First-principles data

Formula & Case & Method & Remark & Molar reaction entropy Δ_rS at T = 298 K and p = 1 bar [J/(mol K)] & ΔZPE_rxn [kJ mol⁻¹] \\
\hline
gas-phase reaction MoOF4 + Si(NH2)4 → MoO(NH2)F3 + SiF(NH2)3 & second reactant: a molecular model of an amino group; surface modeled: silicon nitride & ωB97X-D3(BJ) & - & 37.6 & -3.8 \\
gas-phase reaction MoCl5 + cyclo[CH2SiH2CH2SiH2] → Mo(CH2SiH2CH2SiH2Cl)Cl4 & second reactant: a molecular model of a carbosilane ring of two Si; surface modeled: a low-k organosilicate & ωB97X-D3(BJ) & - & -165.2 & 7.8 \\
the gas-phase addition VOCl3 + H2O → V(OH)2Cl3 & - & ωB97X-D3(BJ) & - & -154.0 & 8.6 \\
gas-phase reaction Al(CH3CH(CH3)O)(CH3)2 + SiH3OH → Al(CH3CH(CH3)O)(OSiH3)(CH3) + CH4 & second reactant: a molecular model of a lone silanol, in its smallest model; surface modeled: silica & ωB97X-D3(BJ) & - & -44.0 & 3.8 \\
ligand redistribution InCl3(g) + Zn(C2H5)2(g) → In(C2H5)Cl2(g) + Zn(C2H5)Cl(g) & - & ωB97X-D3(BJ) & - & 9.8 & 2.4 \\
homogeneous gas reaction in which Pt(PF3)3 oxidatively adds H2O to afford PtH(OH)(PF3)3 & - & ωB97X-D3(BJ) & a species has a lower, rearranged form & -139.5 & 2.6 \\
homogeneous gas reaction in which Co(CO)3 oxidatively adds N2H4 to afford Co(NH2)2(CO)3 & - & ωB97X-D3(BJ) & - & -145.2 & -3.4 \\
the gas-phase reaction HfCp2Cl2 + SiH3OSiOSiH3 → Hf(SiCl(OSiH3)2)Cp2Cl & second reactant: a molecular model of a twofold Si, which is a silylene; surface modeled: silica & ωB97X-D3(BJ) & - & -195.4 & 6.3 \\
abstraction reaction MoCl4 + H → MoCl3 + HCl in the gas phase & - & ωB97X-D3(BJ) & - & 45.2 & 13.9 \\
homogeneous gas reaction in which Ru(CO)3 oxidatively adds SiH2Cl2 to afford RuH(SiHCl2)(CO)3 & - & ωB97X-D3(BJ) & - & -179.0 & 3.0 \\
homogeneous gas reaction in which PtCl2(CO)2 oxidatively adds SiH4 to afford PtH(SiH3)Cl2(CO)2 & - & ωB97X-D3(BJ) & - & -124.4 & 6.7 \\
the gas-phase oxidative addition Rh(hfac)(CO) + NH3 → RhH(hfac)(NH2)(CO) & hfac: hexafluoroacetylacetonate & ωB97X-D3(BJ) & - & -154.8 & 2.8 \\
the gas-phase protolysis Ir(EtCp)(chd) + HCl → Ir(chd)Cl + EtCpH & EtCpH: 1-ethylcyclopentadiene, chd: 1,3-cyclohexadiene & ωB97X-D3(BJ) & - & 57.1 & 7.8 \\
gas-phase abstraction Rh(C2H4)2(acac) + CH3 → Rh(CH3C(O)CHC(CH2)O)(C2H4)2 + CH4 & acac: acetylacetonate & ωB97X-D3(BJ) & - & -6.9 & 4.9 \\
ligand redistribution CoCl2(g) + BH3(g) → CoHCl(g) + BH2Cl(g) & - & ωB97X-D3(BJ) & - & 19.3 & -2.0 \\
bimolecular gas-phase abstraction step SiH3 + MoO2Cl2 → SiH3Cl + MoO2Cl & - & ωB97X-D3(BJ) & - & 17.4 & 7.1 \\